Calculated properties

With r²SCAN, we obtain for YSi3N5 (space group P212121, orthorhombic) a 1D u_rms(Y) at 0 K of 0.038 angstrom, a 1D u_rms(Si) at 0 K of 0.039 angstrom and a 1D u_rms(N) at 0 K of 0.053 angstrom.
With r2SCAN+rVV10, we obtain for Gd6NiTe2 (space group P-62m, hexagonal) a 1D u_rms(Gd) at 0 K of 0.037 angstrom, a 1D u_rms(Ni) at 0 K of 0.054 angstrom and a 1D u_rms(Te) at 0 K of 0.037 angstrom.
Calculations on SrCrF5 (space group C2/c, monoclinic) with r2SCAN+U yield a 1D u_rms(Sr) at 0 K of 0.040 angstrom, a 1D u_rms(Cr) at 0 K of 0.039 angstrom and a 1D u_rms(F) at 0 K of 0.072 angstrom.
Calculations on LaCu2O4 (space group I41/a, tetragonal) with r²SCAN yield a 1D u_rms(La) at 0 K of 0.032 angstrom, a 1D u_rms(Cu) at 0 K of 0.038 angstrom and a 1D u_rms(O) at 0 K of 0.056 angstrom.